First-principles data

We ran DFT-r2SCAN on Ir (Fm-3m) (under a constant hydrostatic pressure of 8 GPa, in tension along [100], other stresses relaxed, stress and strain counted from the hydrostatic state) (remark: past the first instability in r2SCAN) and found that its ε_trans (⊥ load, ⊥ [010]) at ε_axial = +27.5% is -5.6 %, its ε_trans (⊥ load, ⊥ [010]) at ε_axial = +30% is -6.0 % and its ε_trans (⊥ load, ⊥ [010]) at ε_axial = +32.5% is -6.4 %.

We ran r2SCAN+rVV10 on the reaction Si-N + H2O → Si-OH + H-N of one molecule with one Si-N bond in hydrogenated a-SiCN containing 39 atom % H (Si36N22C28H54 supercell) (at one 1.77 Å bond picked for a low transition state, with the attacked Si bonded to 2 N and 2 C, and the leaving N to 1 H and 2 Si at angles of 116° and 118° to the bond, at the transition state) (remark: the glass is a bond-switching model; leaves out any barrier to the bond's final parting) and found that its QTAIM charge of the attacked Si center is 2.91 e, its Bader charge on the leaving N atom is -1.82 e, its atoms-in-molecules (AIM) net charge of the molecule's oxygen is -1.35 e and its Bader charge on the transferred H atom is 0.58 e.

We ran r2SCAN+rVV10 on the etch step (*Si)2(*SiCl)Si• + COF2(g) → (*Si)2(*SiCl)SiF + COF(g) (the dangling bond taking F from COF2) on (100) silicon with a 2×1 dimer reconstruction and every dimer atom singly Cl-terminated (1.18 nm² cell) (remark: its k-points omit Γ, so the gap may be too wide) and found that its highest occupied level of the slab relative to the vacuum level before reaction is -6.07 eV and its E_LUMO (slab, before reaction, vs. vacuum) is -4.94 eV.

We ran HSE06+rVV10 on r2SCAN+rVV10 geometries on a single Na adatom on free-standing pristine monolayer 1H-MoS2 under 2% biaxial tensile strain (where it lands, in a periodic sheet of 81 atoms) (remark: the spin state depends on the k-mesh) and found that its E_HOMO vs. vacuum level on the side with the atom is -4.15 eV and its LUMO energy relative to the vacuum level on the atom's side is -3.85 eV.

We ran r2SCAN+rVV10//rev-vdW-DF2 on the Cu(111)-mediated fragmentation of Al(CH3)* into Al* and CH3* (remark: this method puts whole depositions too far uphill) and found that its reaction energy for separately adsorbed reactants and products is 1.11 eV.

When the reaction Ru(C2H5)Cp(CO)2* + H* → RuCp(CO)2* + C2H6* on Ru(0001) precovered with 10.1 H per nm² (1.59 nm² cell) is calculated with optB88-vdW//rev-vdW-DF2 (remark: the same calculation in rev-vdW-DF2 missed its lab check on clean surfaces' barriers; the barrier may be too high, as the path starts above the reactants' lowest state; the search may have missed a lower arrangement of the layer), the activation energy relative to the separately adsorbed reactants is 1.17 eV.

We ran DFT-HSE06 on substitutional C on the Si site near the SiO2/4H-SiC(1-100) interface (2.8 Å into the 4H-SiC from interface 1, at a site bonded to 4 C) (remark: one site in one model; one charge is only metastable; not converged with the cell's size; this method missed its lab check) and found that its optical transition level for charge -1 → -2 above EV of 4H-SiC is 3.85 eV, its Franck-Condon relaxation energy in charge state -2 after the vertical transition from -1 is 0.49 eV, its optical transition level for charge -2 → -1 above EV of 4H-SiC is 2.55 eV, its Franck-Condon relaxation energy in charge state -1 after the vertical transition from -2 is 0.81 eV and its mass-weighted distortion ΔQ (-1/-2) is 1.4 amu^½ Å.

When an O atom (bonded to 1 In, 2 Ga and 1 Zn at 1.94 to 2.39 Å) in amorphous In-Ga-Zn oxide (In:Ga:Zn = 2:1:1) (defect-free, quenched sample 4) is calculated with HSE06 on r2SCAN geometries (remark: such values missed their lab check; a learned potential made the glass), the ¹⁷O quadrupolar coupling constant C_Q is -1.54 MHz.

We ran r2SCAN + spin-orbit coupling on the strontium ruthenium antimonide SrRu4Sb12 (Im-3) (r2SCAN structure) and found that its ρ₀ × λ, isotropic constant electron mean free path is 59.0 ×10⁻¹⁶ Ω m².

When gaseous Mn(MeCp)(CO)3 (name: tricarbonyl(methylcyclopentadienyl)manganese) is calculated with B2GP-PLYP-D3(BJ)//ωB97X-D3(BJ) (remark: not checked against measurements; the double hybrid and the other functionals disagree; spin-contaminated; a structure keeps a stray imaginary mode; the ion is at best metastable), the anion VDE is -0.11 eV.

We ran HSE06 + Boltzmann transport with a constant mean free path on the lanthanum iridium germanide LaIrGe (I4_1md) (r2SCAN structure) (remark: not checked against measurements) and found that its transverse orbital magnetoresistance Δρ/ρ at Bλ = 100 T nm (averaged over three axes) is 1.5 %, its transverse orbital magnetoresistance Δρ/ρ at Bλ = 1000 T nm (averaged over three axes) is 34 %, its orbital magnetoresistance with field parallel to current (average of three axes, B times mean free path = 100 T nm) is 0.58 % and its orbital magnetoresistance with field parallel to current (average of three axes, B times mean free path = 1000 T nm) is 7.8 %.

We ran LDA on r2SCAN+rVV10 geometries on an isolated MgO(100) slab of 7 cation planes built from the B1 (Fm-3m) phase (3×3 cell, bare, doped with 1 Ca for Mg per 79 Å² cell, dopants in the second cation layer) (remark: not checked against measurements) and found that its solution energy (taking up rock-salt CaO and giving off rock-salt MgO) is 0.814 eV per Ca and its change in the vacuum level difference across the slab relative to the undoped slab (surface closer to the dopants minus surface farther away) is 0.03 eV.